DFT results

In6Al2As5PSb2 in Imm2, no. 44; DFT (PBE); mixing energy relative to In3AlP3Sb and In3AlAs3Sb in the Amm2 structure: 1.616 meV/atom